| Crystal | Symmetry | Case | Theory | Remark | Result |
|---|---|---|---|---|---|
| ordered Hf0.5Zr0.5O2 | P-1, No. 2 | point defect Zn_{Zr}, atomically ordered alloy | r2SCAN with HSE06 band edges + a polaron self-interaction correction | a charge may not be stable; such peaks were too low in GaN | emission peak if radiative (electron capture at charge -1) 2.88 eV |
| β-trisilicon tetranitride | - | point defect In_{Si} | r2SCAN with HSE06 band edges + a polaron self-interaction correction | such peaks were too low in GaN; this method missed its lab check on levels | emission peak if radiative (electron capture at charge 0) 3.95 eV |
| 2H-tungsten(IV) sulfide | - | point defect Sn_{S} | r2SCAN+rVV10 with HSE06 band edges | such peaks were too low in GaN | emission peak if radiative (electron capture at charge 0) 0.75 eV |
| 2H-tungsten(IV) selenide | - | point defect Sn_{Se} | r2SCAN+rVV10 with HSE06 band edges | such peaks were too low in GaN | emission peak if radiative (electron capture at charge 0) 0.71 eV |
| aluminium nitride (AlN) | - | vanadium at the Al position | r2SCAN with HSE06 band edges | such peaks were too low in GaN; this method missed its lab check on levels | emission peak if radiative (electron capture at charge +1) 2.24 eV |
| 4H-SiC | P63mc | Mg on C's site, on the 2a site with 4 Si neighbours at a mean 1.89 Å | r2SCAN with HSE06 band edges | an unsure finite-size correction; such peaks were too low in GaN | emission peak if radiative (electron capture at charge +3) 1.20 eV |
| zircon-type ZrSiO4 | - | point defect Al_{Zr} | r2SCAN with HSE06 band edges + a polaron self-interaction correction | a charge may not be stable; such peaks were too low in GaN; this method missed its lab check on levels | emission peak if radiative (electron capture at charge 0) 4.02 eV |
| wurtzite BeO | P63mc | C on Be's site | r2SCAN with HSE06 band edges | such peaks were too low in GaN | emission peak if radiative (hole capture at charge 0) 2.22 eV |
| tellurobismuthite (dibismuth tritelluride) | - | point defect Ga_{Bi} | r2SCAN+rVV10 with HSE06 band edges | such peaks were too low in GaN; this method missed its lab check on levels | emission peak if radiative (hole capture at charge -2) 0.53 eV |
| cuprite (dicopper oxide) | - | point defect Ti_{Cu} | r2SCAN with HSE06 band edges | such peaks were too low in GaN; this method missed its lab check on levels | emission peak if radiative (electron capture at charge +2) 1.10 eV |
| boron nitride (BN) | F-43m | Cu substitutional on B | r2SCAN with HSE06 band edges | such peaks were too low in GaN; this method missed its lab check on levels | emission peak if radiative (electron capture at charge 0) 3.03 eV |
| cubic BAs | F-43m | interstitial Cr | r2SCAN with HSE06 band edges | a lower state may be missing; such peaks were too low in GaN | emission peak if radiative (electron capture at charge +1) 1.09 eV |
| B-tantalum(V) oxide | C2/c, No. 15 | point defect W_{i} | r2SCAN with HSE06 band edges | a lower state may be missing; an unsure finite-size correction; such peaks were too low in GaN | emission peak if radiative (hole capture at charge +5) 1.55 eV |
| ordered In0.125Al0.875N | Cm, No. 8 | point defect O_{i}, atomically ordered alloy | r2SCAN with HSE06 band edges | a lower state may be missing; such peaks were too low in GaN | emission peak if radiative (electron capture at charge +1) 2.27 eV |
| wurtzite CdS | P63mc | interstitial Ni | r2SCAN+rVV10 with HSE06 band edges | a lower state may be missing; such peaks were too low in GaN | emission peak if radiative (hole capture at charge 0) 1.08 eV |
| ferroelectric lithium metaniobate | R3c, No. 161 | point defect Mo_{Li} | r2SCAN with HSE06 band edges | an unsure finite-size correction; such peaks were too low in GaN | emission peak if radiative (hole capture at charge +4) 1.67 eV |
| zinc-blende GeSi | F-43m | Sr on Ge's site | r2SCAN with HSE06 band edges | not converged with the cell's size; such peaks were too low in GaN | emission peak if radiative (electron capture at charge 0) 0.51 eV |
| tetragonal lead titanium oxide | P4mm, No. 99 | point defect Hf_{Pb} | r2SCAN with HSE06 band edges | such peaks were too low in GaN | emission peak if radiative (hole capture at charge +1) 2.04 eV |
| 3R-molybdenum(IV) sulfide | R3m, No. 160 | point defect Cr_{Mo} | r2SCAN+rVV10 with HSE06 band edges | such peaks were too low in GaN; this method missed its lab check on levels | emission peak if radiative (hole capture at charge -1) 0.92 eV |
| α-quartz SiO2 | P3221 | As on Si's site | r2SCAN with HSE06 band edges | a charge may not be stable; such peaks were too low in GaN; this method missed its lab check on levels | emission peak if radiative (hole capture at charge 0) 1.75 eV |
| 2H-molybdenum(IV) selenide | - | point defect Si_{i} | r2SCAN+rVV10 with HSE06 band edges | a lower state may be missing; such peaks were too low in GaN | emission peak if radiative (hole capture at charge -2) 0.69 eV |
| cubic SrTiO3 | Pm-3m | N on O's site | r2SCAN with HSE06 band edges | such peaks were too low in GaN; this method missed its lab check on levels | emission peak if radiative (electron capture at charge 0) 0.85 eV |
| cristobalite-like GeSe2 | I-42d | Sb on Ge's site | r2SCAN+rVV10 with HSE06 band edges | a charge may not be stable; such peaks were too low in GaN; this method missed its lab check on levels | emission peak if radiative (electron capture at charge 0) 0.84 eV |
| zinc-blende BP | F-43m | interstitial Al | r2SCAN with HSE06 band edges | a lower state may be missing; an unsure finite-size correction; such peaks were too low in GaN | emission peak if radiative (electron capture at charge +3) 1.15 eV |